crystal & case & functional & remark & total-energy difference E − E(polar) [meV per 4-atom cell] \\
\hline
an SnS-type monolayer of PbGeSSe (Ge and S above, Pb and Se below) & in a form with no polar shift, on its own relaxed lattice & r²SCAN & not checked against measurements & 306.25 \\
single layer of SnS-type PbSe & in a form with no polar shift, on its own relaxed lattice & LDA & not checked against measurements; it has no polar well & 0.00 \\
Janus monolayer Ge$_{2}$STe of SnS type with Ge–S in the top sublayer and Ge–Te in the bottom sublayer & lowest form kept from a search in a 2×2 cell, on the polar form's lattice, space group Cmm2 & r2SCAN+rVV10 & not checked against measurements; the gap closes away from the polar form, so it's sensitive to the k-mesh; only roughly relaxed, and may have returned to the polar or another known form & 78.00 \\
an SnS-type monolayer of SnSiSeTe (Si and Te above, Sn and Se below) & in a form with no polar shift, on the polar form's lattice & PBEsol & not checked against measurements; the gap closes, so it's sensitive to the k-mesh & 17.03 \\